DFT results

[PBE+D3(BJ)] AlTaCl₈ (P2, no. 3): E_f = -1.50 eV per atom
[r²SCAN] PdCu₂O₄ (I4₁/a, no. 88): E_f = -0.56 eV per atom
[TPSS] Cd₃Pb₂Se₄Te (Cm, no. 8) (remark: doubtful: it includes the strain energy of another functional's geometry): E_f = -0.45 eV per atom
[GGA-PBEsol] Co3Au3Sn2 (Pmm2): E_f = 0.15 eV per atom
[GGA-PBE] Hf₂TiNbSi₄ (Pmmm, no. 47): E_f = -0.43 eV per atom
[GGA-PBE] AlV3O6 (Pm) (remark: doubtful: it includes the strain energy of another functional's geometry): E_f = -2.37 eV per atom
[WC] HfIn₃N₄ (Pm3̄m, no. 221): E_f = -0.42 eV per atom
[PBE+U] Li₃Ni₄O₄F₃ (I4/mmm, no. 139): E_f = -2.05 eV per atom
[GGA-PBEsol] Hf₃VC₄ (Pm3̄m, no. 221): E_f = -0.74 eV per atom
[r²SCAN] ScVNb₂O₈ (C222, no. 21): E_f = -3.07 eV per atom
[GGA-PBEsol] ZrTi₃Si₃Ge (Pm, no. 6): E_f = -0.83 eV per atom
[PET-OMAD-S (machine-learned potential)] PbGa₉ (C2, no. 5): E_f = 0.04 eV per atom
[PBE+U] Gd₃Au₃As₄ (I4̄3d, no. 220): E_f = -0.82 eV per atom
[PBE+D3] 8H-ZnS (remark: doubtful: it includes the strain energy of another functional's geometry): E_f = -0.92 eV per atom; vs experiment: ZnS (phase not stated): formation enthalpy -205.98 kJ/mol (298.15 K)
[r²SCAN] Al₄C₂Si (R3m, no. 160) (remark: doubtful: it includes the strain energy of another functional's geometry): E_f = 0.15 eV per atom
[r²SCAN] SnSi₇C₄Ge₄ (P3m1, no. 156) (remark: doubtful: it includes the strain energy of another functional's geometry): E_f = 0.31 eV per atom